Calculated properties

Q: What does DD-r2SCAN give for the point defect Rh_Zr in baddeleyite (ZrO2) (net spin moment: 1 μB for charge -4, 0 μB for charge -5, metastable defect configuration for charge -4) (remark: one charge is never the lowest (negative U); it has rearranged away from the named sites)?
A: The (4-/5-) CTL above the VBM is 4.98 eV and the (4-/5-) CTL below the CBM is 1.03 eV.

Q: What does rev-vdW-DF2 give for scission of surface-bound CCCHO into surface-bound HCO and C2 on Mo(111) (remark: this method missed its lab check)?
A: The intrinsic activation energy of the surface step, from the adsorbed reactant is 0.36 eV.